DFT results

r2SCAN+rVV10 gives Pb3STeSe (space group C2/m) (-2.4% biaxial strain in the (100) plane) a reciprocal of the direction-averaged inverse hole effective mass of 0.124 m_e, an energy difference ΔE with respect to the unstrained lattice of 7.335 meV atom⁻¹ and a mean biaxial stress (tension positive) of -1.681 GPa.
r2SCAN+D3(BJ) gives monoclinic C4H8N2O4 (space group C2/m) (remark: doubtful) an electron band mass of 1.80 m_e.